DFT results

We ran HSE06 hybrid DFT on C on N's site next to C on N's site in beta-Si3N4 (P63/m) (charge -1, spin 1/2, on the N site with 3 Si at a mean 1.73 Å and the N site with 3 Si at a mean 1.73 Å, about C3h symmetry, nucleus: Si with 4 N at 1.73 Å, 3.88 Å from the atom with the most spin, mean of 3 alike) (remark: this charge is never the stable one; the isotropic part lacks core polarization) and found that its ²⁹Si HFC Axx (principal value of smallest magnitude) is 0.77 MHz, its middle principal silicon-29 HFC value by magnitude is 1.00 MHz and its largest-magnitude principal value of the ²⁹Si hyperfine tensor is 1.39 MHz.
When GaN (space group P6_3mc) doped with 9.2×10²⁰ cm⁻³ of Be replacing 2.08% of the Ga atoms (periodically repeated neutral dopants, lattice constants fixed at the undoped r2SCAN values, no SOC) is calculated with r2SCAN meta-GGA (remark: not checked against measurements), the Ω_cell × rms hole–dopant matrix element Mkk′ for k and k′ 0.61 Å⁻¹ apart at 0.17 eV from the band edge is 26 eV Å³.
When an In atom (neighbours O at 2.06, 2.09, 2.12, 2.17 and 2.37 Å; nearest metal Zn at 2.86 Å; 3.92 Å from the defect) at an O vacancy (charge +2; the missing O was bonded to 1 In and 2 Ga; nearest metals In at 1.8 Å, Ga at 1.9 Å, Ga at 2.2 Å, Ga at 3.5 Å and Zn at 3.7 Å) in a-In–Ga–Zn–O with cation ratio In:Ga:Zn = 1:2:1 is calculated with LAK on r2SCAN geometries (remark: such values missed their lab check, which had only other elements; a learned potential made the glass; includes a lasting rearrangement of the glass), the C_Q (e²qQ/h) of ¹¹⁵In is 232 MHz and the asymmetry parameter η of the electric field gradient tensor is 0.38.
We ran rev-vdW-DF2//r2SCAN+rVV10 on the reaction O-H* + SiMe3(NMe2) → O-SiMe3* + HNMe2 (first ligand exchange) on hydroxylated (111) surface of bixbyite-type Y2O3, bearing 3.1 bridging OH groups per square nanometre (cell cross-section 1.94 nm² parallel to the surface) (remark: not checked against measurements) and found that its E_ads before reaction (negative = bound) is -0.71 eV, its ΔE_rxn from the separated reactants to the separated products is -0.98 eV, its E_rxn with the gaseous product still adsorbed, relative to the separated reactants is -1.85 eV and its E_des of the gaseous product is 0.87 eV.
We ran LAK on r2SCAN geometries on an O atom (bonded to 1 In and 2 Zn; 3.13 Å from the defect) at interstitial H (charge +1; as a hydroxyl; nearest metals Ga at 2.7 Å, In at 2.8 Å, In at 2.8 Å, In at 2.8 Å and Zn at 2.9 Å) in a-In–Ga–Zn–O with cation ratio In:Ga:Zn = 3:1:2 (remark: such values missed their lab check; a learned potential made the glass; includes a lasting rearrangement of the glass) and found that its ¹⁷O quadrupole coupling C_Q (eQV_zz/h) is 4.42 MHz.
We ran r2SCAN meta-GGA on an Rh atom dissolved interstitially in amorphous SiO2 (ground-state site in each structural model, averaged over models) (remark: not checked against measurements; a learned potential made the glass; inside a band) and found that its (+3/+2) triple donor level above the valence band is -1.09 eV.
When B-site Zn in cubic boron arsenide (F-43m, No. 216) (charge state -1, free-carrier scattering neglected) is calculated with r2SCAN + T-matrix and Boltzmann transport (remark: this method missed its lab check on dopants that give free carriers), the critical defect concentration for a 10% drop in κL at 300 K is 4.9e+17 per cm³ and the critical defect concentration for a 50% drop in κL at 300 K is 5.5e+18 per cm³.
When an O atom (bonded to 4 In; 3.57 Å from the defect) at an O vacancy holding one H (charge +1; as H on metal; the missing O was bonded to 3 In; nearest metals In at 2.1 Å, In at 2.3 Å, In at 2.4 Å, In at 2.9 Å and Zn at 3.2 Å) in a-In–Ga–Zn–O with cation ratio In:Ga:Zn = 10:1:1 is calculated with r2SCAN meta-GGA (remark: such values missed their lab check; a learned potential made the glass), the ¹⁷O quadrupole coupling C_Q (eQV_zz/h) is 1.46 MHz and the asymmetry parameter η of the electric field gradient tensor is 0.19.